Calculated properties

Ta4N5 (I4/m) by vdW-DF-cx (remark: doubtful: it includes the strain energy of another functional's geometry) → E_f -1.51 eV atom⁻¹
MgZn₅Se₂Te₄ (#156), under biaxial strain of +1.2% in the (0001) plane by PET-OMat-S (machine-learned potential) → strain energy E_s 2.239 meV per atom, mean in-plane stress σ_∥ (positive = tensile) 1.036 GPa
BaHfPb2O6 (F-43m) by GAM → calculated band-gap energy 1.97 eV
Al₄N₂PSb (#8) by rev-vdW-DF2 → calculated band-gap energy 0.00 eV
InAlS₃ (#161), under biaxial strain of +2% in the (0001) plane by DFT-PBEsol (remark: without LO-TO splitting) → ω_max(Γ) 350 1/cm
PS₂ (#164) by rev-vdW-DF2 → C13 8.08 GPa, C33 44.63 GPa, C44 8.47 GPa, Voigt-Reuss-Hill Poisson ratio ν_VRH 0.284
InAl3Se4 (P63mc) by HSE06+D3(BJ) → calculated lowest direct band-gap energy E_dir 2.397 eV, median energy of optical transitions 5.831 eV
Mg₂ZrGeO₆ (#146) by DFT-r2SCAN → E_f -2.88 eV atom⁻¹
rhombohedral BiAlO₃, under biaxial strain of +1% in the (101̄0) plane by DFT-HSE06 → calculated lowest direct band-gap energy E_dir 4.164 eV, m_h* (harmonic average over directions) 1.953 m_0, strain energy E_s 1.208 meV per atom, mean in-plane stress σ_∥ (positive = tensile) 2.094 GPa
Au₂AgIn (#139) by DFT-HSE06 → elastic Debye temperature θ_D 144.7 K
HI₃ (#11), at 3 gigapascals by rev-vdW-DF2 → atomic volume 29.6 Å³ per atom
InSb₅Te₉ (#156) by r2SCAN+D3(BJ) → E_f -0.17 eV atom⁻¹
orthorhombic CsPbBr₃, -1.6% uniaxial deformation along [010] by rSCAN → strong-absorption onset (α = 10 μm⁻¹) 4.169 eV, spectral reflectance at 589 nm 12.66 %, index of refraction at 589 nm 2.104, extinction coefficient k at 589 nm 0.000, index of refraction at 193 nm 1.239, extinction coefficient k at 193 nm 1.469
Fe2Co9Pd (P3m1), -1% uniaxial strain along [0001] by DFT-r2SCAN → electronic density of states near the Fermi level (within about 0.4 eV) 0.803 states/eV per atom, degree of spin polarisation around E_F -67.52 %, maximum site-projected spin moment 2.846 Bohr magnetons
Ag₃Rh₃Ir₆Al₄ (#8) by MACE-MPA-0 (machine-learned potential) (remark: without LO-TO splitting) → ω_max(Γ) 333 1/cm
Si₂CGe (#35), +3% uniaxial deformation along [001] by DFT-r2SCAN → calculated band-gap energy 0.00 eV
GaSeS (#53) by PET-MAD-S 1.6 (machine-learned potential) → bulk elastic modulus 30 GPa
Nb5Se4 (I4/m), +1.5% shear strain between [001] and [100] by DFT-PBEsol → electronic density of states near the Fermi level (within about 0.2 eV) 0.544 states/eV per atom, strain energy E_s 1.017 meV per atom, shear stress component 1.172 GPa
tetragonal BaO2 (I4/mmm) by mTASK → calculated lowest direct band-gap energy E_dir 4.407 eV
TiIn₂AlO₆ (#146), under biaxial strain of +1% in the (0001) plane by MACE-MPA-0 (machine-learned potential) → strain energy E_s 2.214 meV per atom, mean in-plane stress σ_∥ (positive = tensile) 3.145 GPa
Cu2CdSiS2Se2 (C2) by DFT-HSE06 → calculated lowest direct band-gap energy E_dir 1.886 eV, m_h* (harmonic average over directions) 0.470 m_0, Voigt–Reuss–Hill shear modulus 28.18 GPa, Young's modulus (Voigt–Reuss–Hill average) 74.26 GPa, Voigt-Reuss-Hill Poisson ratio ν_VRH 0.317, polycrystalline longitudinal sound velocity 4.667 km/s
Zn₂InSb₂ (#164) by DFT-r2SCAN → electronic density of states near the Fermi level (within about 0.2 eV) 0.321 states/eV per atom
Sc₆In₂BN (#123) by DFT-r2SCAN → density 4.554 g/cm^3, mean nearest-neighbour (NN) spacing 2.452 angstrom, unit cell dimension a 4.571 angstrom, cell length c 9.149 angstrom, mean bond length between the B site and its 6 nearest neighbours 2.304 angstrom
ordered Hf₀.₅Ti₂.₅Ga₂ (#83), at the lattice parameters of HfTi₅Si₄ by DFT (LDA) → calculated band-gap energy 0.00 eV
Ni₃Au (#139) by DFT-HSE06 (remark: doubtful: it includes the strain energy of another functional's geometry) → E_f -0.01 eV atom⁻¹
BaCoO₂ (#67), under biaxial strain of -0.75% in the (010) plane by DFT-PBEsol → maximum first-shell Ba–neighbour separation r_max 3.249 angstrom, strain perpendicular to the (010) plane 0.502 %
Sn2Ge6Se6TeS (Imm2) by DFT-r2SCAN → E_f -0.18 eV atom⁻¹
In₃GaAl₄SbAs₇ (#6), under biaxial strain of +1.2% in the (100) plane by PET-OMat-S (machine-learned potential) → strain energy E_s 2.223 meV per atom, mean in-plane stress σ_∥ (positive = tensile) 1.124 GPa
AuBi3O6 (P2/m) by PBEsol+U → calculated lowest direct band-gap energy E_dir 1.091 eV
CsHgTlCl₆ (#149) by PET-OMAD-S (machine-learned potential) → bulk elastic modulus 16 GPa
Sr₃SiN₃ (#148) by DFT-r2SCAN → calculated band-gap energy 0.28 eV
ordered KBr₀.₅I₀.₅ (#123) by vdW-DF3-opt2 → atomic volume 39.3 Å³ per atom